DFT results

bare NiAl(110), intact adsorbed WOCl4, coverage 1.08 per nm²
functional: r²SCAN on r²SCAN+rVV10 geometries
remark: partly dissociated, with a bond stretched by over 18%
work function of the adsorbate-covered surface: 5.53 eV

clean Al(111), intact adsorbed SiH2I2, θ = 0.91 nm⁻²
functional: r²SCAN on r²SCAN+rVV10 geometries
work function of the adsorbate-covered surface: 4.58 eV

clean Cu(111), intact adsorbed AlMe2(OiPr), θ = 0.67 nm⁻²
functional: r²SCAN on r²SCAN+rVV10 geometries
work function of the adsorbate-covered surface: 4.43 eV

bare C54-TiSi2(001), intact adsorbed Ta(NMe2)5, coverage 0.64 per nm²
functional: r²SCAN on r²SCAN+rVV10 geometries
remark: the thin slab distorts; the surface is metastable, as it has a lower form; at best metastable, as a reacted form is lower
work function of the adsorbate-covered surface: 2.90 eV

bare Ir(111), intact adsorbed dicobalt hexacarbonyl tert-butylacetylene, coverage 0.63 per nm²
functional: r²SCAN on r²SCAN+rVV10 geometries
remark: partly dissociated, with a bond stretched by over 18%; at best metastable, as a reacted form is lower
work function of the adsorbate-covered surface: 5.52 eV

bare NiSi(010), in the setting Pnma, whose b is the shortest axis, reacted HfI4 (split into HfI2 (on Ni and Si), I (on Ni) and I (on Si)), coverage 0.89 per nm²
functional: r²SCAN on r²SCAN+rVV10 geometries
remark: the thin slab distorts; the surface is metastable, as it has a lower form; other products may be lower
work function of the adsorbate-covered surface: 4.88 eV

Mo(110) with half a monolayer of O adsorbed at three-fold hollows in a (2×1) pattern, reacted Ti(OiPr)4 (split into C9H21O3Ti (on Mo and O) and C3H7O (on Mo)), θ = 0.55 nm⁻²
functional: r²SCAN on r²SCAN+rVV10 geometries
remark: other products may be lower
work function of the adsorbate-covered surface: 4.04 eV

distorted form of the adsorbate-free c-TaN(100) surface, intact adsorbed WCl5, θ = 0.65 nm⁻²
functional: r²SCAN on r²SCAN+rVV10 geometries
remark: the thin slab distorts; the surface is metastable, as it has a lower form
work function of the adsorbate-covered surface: 4.68 eV

clean TiN(100) surface, adsorbed product of the step N2H4 → NHNH2* + H* (N2H4 dissociates at a bond to H), θ = 0.86 nm⁻²
functional: r²SCAN on r²SCAN+rVV10 geometries
remark: the program warned about the relaxation's electronic state; the product may have lower forms
work function of the adsorbate-covered surface: 2.98 eV